According to r2SCAN, CdZnAlIn3O8 [No. 160] (remark: doubtful: the cell and its end members may not have kept one structure) has an alloy formation enthalpy from the R3m parent compounds CdZnIn4O8 and CdZnAl4O8 of 59.78 meV per atom. According to optPBE-vdW, CdZnAl3InO8 [No. 8] has an alloy formation enthalpy from the R3m parent compounds CdZnIn4O8 and CdZnAl4O8 of 54.16 meV per atom.